HSE06 run on h-BN [P63/mmc], oxygen-on-nitrogen substitution next to a nitrogen-on-boron antisite defect, at the measured lattice, charge -1, Cs symmetry, atom: the defect's O, with 2 B as neighbours finished: single-atom (Einstein) wavenumber (stiffest axis, with all other atoms held) = 953 cm-1
PBEsol at r2SCAN's lattice run on beta-Ga2O3 [C2/m], Cl on O's site, charge +1, at a 3-fold site of O, Cs symmetry, atom: the defect's Cl, with 3 Ga and 2 O as neighbours finished: single-atom (Einstein) wavenumber (stiffest axis, with all other atoms held) = 330 cm-1
r2SCAN run on AlN, calcium-on-aluminum substitution next to a boron-on-aluminum substitution, charge +1, C1 symmetry, atom: the defect's B, with 3 N as neighbours finished: single-atom (Einstein) wavenumber (stiffest axis, with all other atoms held) = 938 cm-1, single-atom (Einstein) wavenumber (middle axis, with all other atoms held) = 793 cm-1, single-atom (Einstein) wavenumber (softest axis, with all other atoms held) = 649 cm-1
RPBE at r2SCAN's lattice run on ferroelectric orthorhombic HfO2, tantalum-on-hafnium substitution next to a silicon-on-hafnium substitution, charge -1, C1 symmetry, atom: the defect's Si, with 3 O as neighbours finished: single-atom (Einstein) wavenumber (stiffest axis, with all other atoms held) = 413 cm-1
r2SCAN run on cubic Y2O3 [Ia-3], Ca on Y's site next to Si on Y's site, charge +1, C1 symmetry, atom: the defect's Si, with 4 O as neighbours finished: single-atom (Einstein) wavenumber (stiffest axis, with all other atoms held) = 601 cm-1, single-atom (Einstein) wavenumber (middle axis, with all other atoms held) = 575 cm-1, single-atom (Einstein) wavenumber (softest axis, with all other atoms held) = 554 cm-1
RPBE at r2SCAN's lattice run on 3C-SiC, carbon vacancy next to a nitrogen-on-carbon substitution, 3C polytype, charge 0, Cs symmetry, atom: the defect's N, with 3 Si as neighbours finished: single-atom (Einstein) wavenumber (stiffest axis, with all other atoms held) = 696 cm-1
r2SCAN run on C-type Sc2O3, nitrogen-on-oxygen substitution next to a nitrogen-on-oxygen substitution, charge +3, C1 symmetry, atom: the other of the defect's two N, with 1 N and 3 Sc as neighbours finished: single-atom (Einstein) wavenumber (stiffest axis, with all other atoms held) = 1353 cm-1, single-atom (Einstein) wavenumber (middle axis, with all other atoms held) = 417 cm-1, single-atom (Einstein) wavenumber (softest axis, with all other atoms held) = 211 cm-1
r2SCAN run on zircon-type HfSiO4, phosphorus-on-silicon substitution next to a nitrogen-on-oxygen substitution, charge +1, Cs symmetry, atom: the defect's N, with 1 P, 2 Hf and 4 O as neighbours finished: single-atom (Einstein) wavenumber (stiffest axis, with all other atoms held) = 922 cm-1, single-atom (Einstein) wavenumber (middle axis, with all other atoms held) = 476 cm-1, single-atom (Einstein) wavenumber (softest axis, with all other atoms held) = 373 cm-1